DFT results

## Ta6O [No. 12], P = 5 GPa
DFT-r2SCAN results
longest O–X distance (X = first-shell neighbor): 2.243 angstrom
change in cell volume: -2.080 %